DFT results

Within r2SCAN, orthorhombic Sr₉LaNi₅O₂₀ (Imm2) is found to have a mass density of 5.76 g/cm3, an energy relative to competing phases of 29 meV per atom, a cohesive energy (E_coh) of 5.16 eV atom⁻¹ and a N(EF) of 0.28 per eV per atom.

The (100) surface of Cs2HgSn (Cmcm) was studied in r2SCAN, where its surface energy σ equals 0.16 J/m².

orthorhombic CoPd₁₁Tl₁₂ (Fmmm) was studied in r2SCAN, where its magnetic moment equals 0.00 μB per atom.

Within r2SCAN, orthorhombic Mg₆Pb₂Si (Immm) is found to have a mass density of 4.40 g/cm3, an energy relative to competing phases of 13 meV per atom and a cohesive energy (E_coh) of 2.46 eV atom⁻¹.